Computed values

When In2SeS (P3m1) is calculated with PBE+D3(BJ), the formation energy is -0.5 eV/atom.

When Cs2KGaCl6 (F-43m) is calculated with WC, the formation energy is -1.9 eV/atom.

We ran PET-OMAD-S (machine-learned potential) on CdHgSSe (R3m) and found that its formation energy is -0.4 eV/atom.

When AgCu5Sn2 (Amm2) is calculated with DFT (PBEsol), the formation energy is 0.0 eV/atom.

We ran DFT (PBEsol) on NbVO5 (Cm) and found that its formation energy is -2.5 eV/atom.

When Cd2ZnS2Se (I-4m2) is calculated with r2SCAN+D4 (remark: doubtful: it includes the strain energy of another functional's geometry), the formation energy is -0.8 eV/atom.

We ran rev-vdW-DF2 on TiNbSi4 (F222) (remark: doubtful: it includes the strain energy of another functional's geometry) and found that its formation energy is -0.5 eV/atom.

When RuNi2Si6 (I4/mmm) is calculated with DFT (PBE), the formation energy is -0.4 eV/atom.

We ran PET-OMAD-S (machine-learned potential) on Mg5Ag2Zn5 (Pm) and found that its formation energy is 0.0 eV/atom.

When Al5As4Sb (R3m) is calculated with DFT-LDA (remark: doubtful: it includes the strain energy of another functional's geometry), the formation energy is -0.4 eV/atom.

When Ta3NbCr8 (P3m1) is calculated with MACE-MPA-0 (machine-learned potential), the formation energy is -0.1 eV/atom.

We ran SevenNet-l3i5 (machine-learned potential) on Fe2PdPt5 (Fmmm) and found that its formation energy is -0.1 eV/atom.

We ran DFT (PBEsol) on Ag4I3Br (Pm-3m) and found that its formation energy is -0.3 eV/atom.

When Li3AlGa2O6 (C2/m) is calculated with DFT (PBE) (remark: doubtful: it includes the strain energy of another functional's geometry), the formation energy is -2.2 eV/atom.

We ran PET-OMAD-S (machine-learned potential) on D03 AlV3 and found that its formation energy is -0.1 eV/atom.

When Cu3AgIn4S8 (C2) is calculated with DFT (PBE) (remark: doubtful: it includes the strain energy of another functional's geometry), the formation energy is -0.4 eV/atom.

When Hf3Ti2N5 (C2/m) is calculated with PET-MAD-S 1.6 (machine-learned potential), the formation energy is -1.9 eV/atom.

We ran SevenNet-l3i5 (machine-learned potential) on TaMoC2 (P-6m2) and found that its formation energy is -0.1 eV/atom.

When In2GaAl2N5 (Imm2) is calculated with PET-OMat-S (machine-learned potential), the formation energy is -0.6 eV/atom.

When Hf2Sn3S7Se3 (P3m1) is calculated with PET-OMAD-S+D3(BJ) (machine-learned potential), the formation energy is -0.9 eV/atom.

We ran DFT (PBE) on Cd3SeTe2 (Imm2) (remark: doubtful: it includes the strain energy of another functional's geometry) and found that its formation energy is -0.5 eV/atom.

We ran MACE-MPA-0 (machine-learned potential) on Si2CGe (I-42d) and found that its formation energy is 0.2 eV/atom.

We ran MACE-MPA-0 (machine-learned potential) on PdPtSiGe (Pmc21) and found that its formation energy is -0.5 eV/atom.

We ran DFT-LDA on an atomically thin sheet of VCr2Se2Te4 (C2/m) (1-layer) (remark: doubtful: it includes the strain energy of another functional's geometry) and found that its formation energy is 0.0 eV/atom.